DFT results

1. NaLiPdZnO4 [#10]: LDA (remark: doubtful: so small a gap may close between the k-points) theoretical energy gap 0.02 eV